With optB88-vdW//r2SCAN+rVV10, we obtain for the reaction O-H* + GaMe3 → O-GaMe2* + CH4 (GaMe3 = trimethylgallium) at a full inhibitor layer of (dimethylamino)trimethylsilane (bound by SiMe3(NMe2) + H* → SiC3H9* + C2H7N; 2.7 per nm²), less one molecule per cell, on amorphous Al2O3 film surface with an areal OH density of 7.2/nm² (1.11 nm² supercell) (remark: not checked against measurements; one patch of a glass that a learned potential made; the slab has a lower form) an apparent activation energy relative to the separated reactants of -0.93 eV, a reaction barrier from the adsorbed state of 0.40 eV, a transition-state destabilization by the inhibitor (positive if raised), inhibited minus uninhibited surface at their respective best sites of -0.08 eV, a reaction energy from the separated reactants to the adsorbed products of -2.76 eV and a net reaction energy with reactants and products at infinite separation of -2.41 eV. With ωB97M-V//r2SCAN+rVV10, we obtain for the reaction O-H* + HfCpCl3 → O-Hf(C5H5)Cl2* + HCl (HfCpCl3 = trichloro(cyclopentadienyl)hafnium) at a full inhibitor layer of (dimethylamino)trimethylsilane (bound by SiMe3(NMe2) + H* → SiC3H9* + C2H7N; 2.8 per nm²) on amorphous SiO2 with 4.1 OH per nm² (1.45 nm² cell) (remark: not checked against measurements; one patch of a glass that a learned potential made; the slab has a lower form) an apparent activation energy relative to the separated reactants of 1.37 eV, a reaction barrier from the adsorbed state of 2.06 eV, a transition-state destabilization by the inhibitor (positive if raised), inhibited minus uninhibited surface at their respective best sites of 1.72 eV, a reaction energy from the separated reactants to the adsorbed products of 0.85 eV and a net reaction energy with reactants and products at infinite separation of 0.69 eV. With optB88-vdW//r2SCAN+rVV10, we obtain for the reaction AlMe3 → C3H8Al* + H* (by C-H scission; AlMe3 = trimethylaluminium) at a full inhibitor layer of bis(dimethylamino)dimethylsilane (bound by SiMe2(NMe2)2 → SiC4H12N* + C2H6N*; 1.3 per nm²) on bare W(110) (1.48 nm² cell) (remark: not checked against measurements; a higher saddle may lie on the way; from a constrained structure, not a true saddle; the top may be a constrained point on the way into the layer) an apparent activation energy relative to the separated reactants of 0.07 eV and a transition-state destabilization by the inhibitor (positive if raised), inhibited minus uninhibited surface at their respective best sites of 1.29 eV. Calculations on the reaction [C5H7O2]* + Ru(EtCp)2 → EtCp* + [C5H7O2]Ru(EtCp)* (Ru(EtCp)2 = bis(ethylcyclopentadienyl)ruthenium) at a full inhibitor layer of acetylacetone (enol) (bound by Hacac + OH* → C5H7O2* + H2O; 3.3 per nm²) on amorphous HfO2 film surface with an areal OH density of 6.7/nm² (1.19 nm² supercell) with optB88-vdW//r2SCAN+rVV10 (remark: not checked against measurements; from a constrained structure, not a true saddle; one patch of a glass that a learned potential made) yield an apparent activation energy relative to the separated reactants of 3.41 eV. With rev-vdW-DF2//r2SCAN+rVV10, we obtain for the reaction [C5H7O2]* + MoOF4 → F* + [C5H7O2]MoOF3* at a full inhibitor layer of acetylacetone (enol) (bound by Hacac → C5H7O2* + ½ H2; 3.4 per nm²) on TiN (100), bare (1.78 nm² supercell) (remark: not checked against measurements) an apparent activation energy relative to the separated reactants of 0.29 eV and a reaction energy from the separated reactants to the adsorbed products of -0.56 eV. With rev-vdW-DF2//r2SCAN+rVV10, we obtain for the reaction Mo-[C3H7Si]* + MoO2Cl2 → Mo-MoOCl2(O[C3H7Si])* at a full inhibitor layer of trichloro(propyl)silane (bound by Si(nPr)Cl3 → SiC3H7* + 3 Cl*; 2.0 per nm²) on bare Mo(110) (1.54 nm² cell) (remark: not checked against measurements; from a constrained structure, not a true saddle; the top may be a constrained point on the way into the layer) an apparent activation energy relative to the separated reactants of -0.40 eV. Calculations on the reaction [C6H4N3]* + Mo(CO)6 → [C6H4N3]Mo(CO)5* + CO at a full inhibitor layer of benzotriazole (bound by benzotriazole + NH2* → C6H4N3* + NH3; 3.4 per nm²) on NH2/NH-terminated amorphous Si3N4 (4.3 NH2/nm², 4.3 NH/nm²) (1.16 nm² supercell) with rev-vdW-DF2//r2SCAN+rVV10 (remark: not checked against measurements; its edge-sharing tetrahedra may be unusually reactive; one patch of a glass that a learned potential made; other bonds change too; the slab has a lower form) yield an apparent activation energy relative to the separated reactants of 1.31 eV, a reaction barrier from the adsorbed state of 1.81 eV, a reaction energy from the separated reactants to the adsorbed products of 0.79 eV and a net reaction energy with reactants and products at infinite separation of 0.79 eV. With rev-vdW-DF2//r2SCAN+rVV10, we obtain for the reaction TiCl4 → TiCl3* + Cl* at a full inhibitor layer of bis(dimethylamino)dimethylsilane (bound by SiMe2(NMe2)2 → SiC6H17N2* + ½ H2; 1.9 per nm²), less one molecule per cell, on pristine Ru(0001) (1.57 nm² supercell) (remark: not checked against measurements) an apparent activation energy relative to the separated reactants of -2.84 eV, a reaction barrier from the adsorbed state of 0.13 eV, a transition-state destabilization by the inhibitor (positive if raised), inhibited minus uninhibited surface at their respective best sites of -0.07 eV and a reaction energy from the separated reactants to the adsorbed products of -3.09 eV. With r2SCAN on r2SCAN+rVV10 geometries, we obtain for the reaction Si-O + NH3 → Si-NH2 + H-O of one molecule with one Si-O bond in amorphous MgSiO3 (mean over 3 typical bonds) (remark: barely checked against measurements; a learned potential made the glass; probably about 0.2 eV too low, to judge by coupled cluster on molecules; the search is unsure in glasses with a metal; at some sites the attacked bond doesn't fully break) a TS energy (relative to the isolated molecule and bare glass) of 2.86 eV. Calculations on the reaction O-[C6H11]* + MoCl5 → O-MoCl4* + [C6H11]Cl at a full inhibitor layer of 3-hexyne (bound by hexyne + H* → C6H11*; 2.7 per nm²) on amorphous TiO2 film surface with an areal OH density of 4.1/nm² (1.46 nm² supercell) with r2SCAN+rVV10 (remark: not checked against measurements; an unconfirmed saddle; one patch of a glass that a learned potential made) yield an apparent activation energy relative to the separated reactants of 0.30 eV and a reaction barrier from the adsorbed state of 1.29 eV.